First-principles data

[PW6B95-D3(BJ)//ωB97X-D3(BJ)] the reactant complex of the gas-phase protolysis AlH(CH3)2 + PH3 → AlH(CH3)(PH2) + CH4, singlet (remark: not checked against measurements): enthalpy at 298 K relative to the separated reactants = -47.2 kJ/mol
[r²SCAN] amorphous In-Ga-Zn oxide (In:Ga:Zn = 10:1:1), O atom (bonded to 3 In at 2.08 to 2.22 Å), defect-free, quenched sample 6 (remark: such values missed their lab check; a learned potential made the glass): quadrupole coupling C_Q of ¹⁷O = 4.21 MHz, field-gradient asymmetry η = 0.14
[HSE06] stibnite Sb2S3 [Pnma], interstitial Pd (remark: a lower state may be missing; a further charge may be stable; this method missed its lab check): lowest stable charge = -2 e
[ωB97M-V/C-PCM//B3LYP-D4] the aqueous oxidation of the In-Sb bond of In(OH)2(H2O)-SbH2 (a cluster model of InSb) by Br2, 3 further explicit waters, etchant at 1 mol/L, multistep oxidation (remark: this method missed its lab check; includes the metal's uptake of water; the metal may hold too few waters): Gibbs energy of the first intermediate relative to the separated reactants (with the bond whole and no new group other than water on the metal after the oxidant has split, 25 °C) = -165.1 kJ/mol, Gibbs energy of the second intermediate relative to the separated reactants (with the bond whole and no new group other than water on the metal after the oxidant has split, 25 °C) = -200.9 kJ/mol, Gibbs energy of the third transition state relative to the separated reactants (In-Sb breaks, 25 °C) = -153.1 kJ/mol, Gibbs energy of the product complex relative to the separated reactants (25 °C) = -297.6 kJ/mol
[HISS] bixbyite In2O3 [Ia-3, cubic], hydrogen in an interstitial position neighboring an oxygen interstitial, net spin 0 μB at charge +1 and 1 μB at charge 0, in a metastable form at charge +1 (remark: a lower electronic state was found; one charge is never the lowest (negative U); such values missed their lab check): relaxation energy (charge +1, from the geometry of charge 0) = 3.33 eV
[rev-vdW-DF2] TiN(100) surface with one Ti atom 0.2 Å below it replaced by P, P relaxes off the site: height of P above the clean surface's top atoms = 1.01 Å, displacement of P from the lattice site = 1.62 Å, distance from P to the nearest N = 1.76 Å, distance from P to the nearest Ti = 2.38 Å, Bader charge of P = 1.08 e, largest displacement of a host atom = 0.20 Å
[TASK on r²SCAN geometries] rutile GeO2 (P42/mnm) with Cl on 3.12% of the O sites (2.2×10²¹ cm⁻³), periodic array of neutral dopants, at the undoped r2SCAN lattice, no spin-orbit coupling (remark: not checked against measurements): band velocity relative to the undoped band's (corrected for the array's band folding, at the Fermi surface) = 0.91, spectral weight kept by the unfolded band (at the Fermi surface) = 92 %, share of the band on Cl (at the Fermi surface) = 3.4 %, share of the band on the replaced atom before doping (at the Fermi surface) = 1.4 %
[ωB97M-V/SMD//B3LYP-D4] the aqueous cleavage of the Si-O bond of Si(OSiH3)(OH)2-OSiH3 (a cluster model of SiO2) by acid hydrolysis with H3O⁺, 1 further explicit water, etchant at 1 mol/L, associative path (remark: this method missed its lab check; with so few waters the barrier may be far off): gas-phase electronic part of the Gibbs energy barrier at 25 °C = -76.3 kJ/mol, continuum solvation part of the Gibbs energy barrier at 25 °C = 95.2 kJ/mol, zero-point part of the Gibbs energy barrier at 25 °C = 11.0 kJ/mol, thermal enthalpy part of the Gibbs energy barrier at 25 °C = -1.5 kJ/mol, entropic (-TΔS) part of the Gibbs energy barrier at 25 °C = 50.5 kJ/mol
[HSE06] monoclinic O2Zr [P2_1/c, monoclinic], niobium-on-zirconium substitution neighboring an yttrium-on-zirconium substitution, in its lowest form at each charge (remark: the supercell may bias an open shell's anisotropy; not checked against measurements): lowest principal value of the elastic dipole (positive if it expands the crystal) (charge +1, Fermi level at the valence band top) = 2.3 eV, middle principal value of the elastic dipole (positive if it expands the crystal) (charge +1, Fermi level at the valence band top) = 4.4 eV, highest principal value of the elastic dipole (positive if it expands the crystal) (charge +1, Fermi level at the valence band top) = 5.0 eV
[rev-vdW-DF2] AlH(CH3) adsorbed on Al/Co-terminated CoAl(110) precovered with 14.3 Al per nm², 0.91 nm² cell: net Bader charge on the adsorbate = -0.39 e, work function change on adsorption = 0.03 eV, highest harmonic wavenumber of the adsorbate = 3022 cm-1
[DD-r²SCAN] wurtzite GaN, boron-on-gallium substitution neighboring a scandium-on-gallium substitution, in its lowest form at each charge (remark: not checked against measurements): lowest principal value of the elastic dipole (positive if it expands the crystal) (charge +1, Fermi level at the valence band top) = -6.7 eV, middle principal value of the elastic dipole (positive if it expands the crystal) (charge +1, Fermi level at the valence band top) = -3.0 eV, highest principal value of the elastic dipole (positive if it expands the crystal) (charge +1, Fermi level at the valence band top) = 8.8 eV
[HSE06 ΔSCF on r²SCAN+rVV10 geometries] bare InP(110), Ti atom (in Cl3Ti; bonded to 3 Cl, and to P of the surface) of the adsorbed product of the step TiCl4 → TiCl3* + Cl*, coverage 0.68 per nm² (remark: its lab check passed, but had no case like this; its calibration, in a metal, may not carry over; the product may have lower forms; less sure, as electrons probably drifted into a level that the hole pulls down; less sure for a transition metal in a compound): core-level Ti 2p3/2 binding energy (from the vacuum level of the adsorbate-free surface, calibrated to one measured line) = 461.50 eV
[r²SCAN] Mo [Im-3m, cubic], cleavage along a (100) plane doped with Ag at Mo sites, 2.52 Ag per nm² or 1 per 4 primitive cells of the plane, neutral cell, cut between atomic planes 1.58 Å apart, with Ag in the crystal before cleaving (remark: r2SCAN probably overstates the clean faces' magnetism): Bader charge of Ag = -0.62 e, shortest Ag-Mo distance = 2.787 Å, expansion normal to the sheet = 0.01 Å
[LAK on r²SCAN geometries] amorphous InGaO_x (In/Ga = 1/2), O atom (bonded to 2 In and 1 Ga; 2.48 Å from the defect) at interstitial H (charge +1; as a hydroxyl; nearest metals Ga at 2.3 Å, Ga at 2.4 Å, In at 2.5 Å, Ga at 3.0 Å and In at 3.0 Å) (remark: such values missed their lab check; a learned potential made the glass): quadrupole coupling C_Q of ¹⁷O = -3.71 MHz
[LAK on r²SCAN geometries] F-43m SiGe with [Cd_Ge] = 1.5×10²¹ cm⁻³ (6.25% of Ge sites), ordered alloy, periodic array of neutral dopants, at the undoped r2SCAN lattice, no spin-orbit coupling (remark: not checked against measurements): dopant scattering potential for holes (rms matrix element times cell volume, between states 0.80 Å⁻¹ apart and 0.36 eV from the band edge) = 230 eV Å³
[r²SCAN+rVV10//rev-vdW-DF2] the reaction AlCl3* → AlCl2* + Cl* on Al-terminated γ-TiAl(110) precovered with 4.4 N(CH3)2 per nm², 1.37 nm² cell (remark: the same calculation in rev-vdW-DF2 missed its lab check on clean surfaces' barriers; the surface itself rearranges; the layer rearranges into a higher form than its reference, and a lower one may exist; the saddle has no imaginary mode on a rigid slab; the slab's lower magnetic state isn't used): activation barrier from the adsorbed reactant = 0.26 eV